Computed values

scalar-relativistic r2SCAN run on an isolated pair of neutral Si and Pb atoms, lowest electronic state found, head-on collision, by centre-of-mass energy (remark: not checked against measurements) finished: classical turning point at 300 eV = 0.835 Å, classical turning point at 1000 eV = 0.592 Å, classical turning point at 3000 eV = 0.4114 Å
scalar-relativistic LDA run on isolated Mn⁰–Rb⁰ atom pair, lowest electronic state found, head-on collision, vs. center-of-mass energy (remark: not checked against measurements) finished: classical turning point at 1 eV = 2.132 Å, classical turning point at 3 eV = 1.858 Å, classical turning point at 10 eV = 1.551 Å, classical turning point at 30 eV = 1.301 Å, classical turning point at 100 eV = 1.029 Å, classical turning point at 300 eV = 0.802 Å
scalar-relativistic Hartree-Fock run on isolated Ca⁰–Ag⁰ atom pair, lowest electronic state found, head-on collision, vs. center-of-mass energy (remark: not checked against measurements) finished: classical turning point at 1 eV = 2.295 Å, classical turning point at 3 eV = 2.030 Å, classical turning point at 10 eV = 1.680 Å, classical turning point at 30 eV = 1.374 Å, classical turning point at 100 eV = 1.063 Å, classical turning point at 300 eV = 0.818 Å
scalar-relativistic CCSD(T) run on isolated S⁰–Tc⁰ atom pair, lowest electronic state found, head-on collision, vs. center-of-mass energy (remark: not checked against measurements) finished: classical turning point at 1 eV = 1.649 Å, classical turning point at 3 eV = 1.585 Å, classical turning point at 10 eV = 1.447 Å, classical turning point at 30 eV = 1.261 Å, classical turning point at 100 eV = 1.013 Å, classical turning point at 300 eV = 0.785 Å
scalar-relativistic PBE0 run on isolated Hf⁰–Au⁰ atom pair, lowest electronic state found, head-on collision, vs. center-of-mass energy (remark: not checked against measurements) finished: classical turning point at 300 eV = 0.998 Å, classical turning point at 1000 eV = 0.767 Å, classical turning point at 3000 eV = 0.582 Å
scalar-relativistic Hartree-Fock run on an isolated pair of neutral Co and In atoms, lowest electronic state found, head-on collision, by centre-of-mass energy (remark: not checked against measurements) finished: classical turning point at 3000 eV = 0.4411 Å
scalar-relativistic PBE0 run on isolated Te⁰–Ba⁰ atom pair, lowest electronic state found, head-on collision, vs. center-of-mass energy (remark: not checked against measurements) finished: classical turning point at 1 eV = 2.228 Å, classical turning point at 3 eV = 2.141 Å, classical turning point at 10 eV = 1.949 Å, classical turning point at 30 eV = 1.675 Å, classical turning point at 100 eV = 1.330 Å, classical turning point at 300 eV = 1.029 Å
scalar-relativistic LDA run on isolated Mo⁰–Hf⁰ atom pair, lowest electronic state found, head-on collision, vs. center-of-mass energy (remark: not checked against measurements) finished: classical turning point at 300 eV = 0.926 Å, classical turning point at 1000 eV = 0.701 Å, classical turning point at 3000 eV = 0.519 Å
scalar-relativistic MP2 run on isolated Ti⁰–Ir⁰ atom pair, lowest electronic state found, head-on collision, vs. center-of-mass energy (remark: not checked against measurements) finished: classical turning point at 300 eV = 0.844 Å, classical turning point at 1000 eV = 0.632 Å, classical turning point at 3000 eV = 0.4519 Å
scalar-relativistic ωB97M-V run on an isolated pair of neutral Fe and Rb atoms, lowest electronic state found, head-on collision, by centre-of-mass energy (remark: not checked against measurements) finished: classical turning point at 1 eV = 2.160 Å, classical turning point at 3 eV = 1.884 Å, classical turning point at 10 eV = 1.563 Å, classical turning point at 30 eV = 1.296 Å, classical turning point at 100 eV = 1.025 Å, classical turning point at 300 eV = 0.803 Å
scalar-relativistic Hartree-Fock run on isolated Si⁰–Ni⁰ atom pair, lowest electronic state found, head-on collision, vs. center-of-mass energy (remark: not checked against measurements) finished: classical turning point at 3 eV = 1.731 Å, classical turning point at 10 eV = 1.416 Å, classical turning point at 30 eV = 1.142 Å, classical turning point at 100 eV = 0.882 Å, classical turning point at 300 eV = 0.677 Å, classical turning point at 1000 eV = 0.4579 Å
scalar-relativistic r2SCAN run on isolated La⁰–Au⁰ atom pair, lowest electronic state found, head-on collision, vs. center-of-mass energy (remark: not checked against measurements; r2SCAN's free La atom has a configuration that isn't the lowest in CCSD(T)) finished: classical turning point at 1 eV = 1.992 Å, classical turning point at 3 eV = 1.909 Å, classical turning point at 10 eV = 1.738 Å, classical turning point at 30 eV = 1.524 Å, classical turning point at 100 eV = 1.263 Å
scalar-relativistic LDA run on isolated B⁰–V⁰ atom pair, lowest electronic state found, head-on collision, vs. center-of-mass energy (remark: not checked against measurements) finished: classical turning point at 1000 eV = 0.3076 Å, classical turning point at 3000 eV = 0.185 Å
scalar-relativistic CCSD(T) run on isolated H⁰–Rh⁰ atom pair, lowest electronic state found, head-on collision, vs. center-of-mass energy (remark: not checked against measurements) finished: classical turning point at 1 eV = 1.074 Å, classical turning point at 3 eV = 1.008 Å, classical turning point at 10 eV = 0.873 Å, classical turning point at 30 eV = 0.704 Å, classical turning point at 100 eV = 0.509 Å, classical turning point at 300 eV = 0.3435 Å
scalar-relativistic Hartree-Fock run on isolated B⁰–Lu⁰ atom pair, lowest electronic state found, head-on collision, vs. center-of-mass energy (remark: not checked against measurements) finished: classical turning point at 1000 eV = 0.4102 Å, classical turning point at 3000 eV = 0.2672 Å
scalar-relativistic MP2 run on an isolated pair of neutral Ga and Re atoms, lowest electronic state found, head-on collision, by centre-of-mass energy (remark: not checked against measurements; lacks spin-orbit coupling, which matters here; less sure, as one determinant describes the pair poorly) finished: classical turning point at 30 eV = 1.396 Å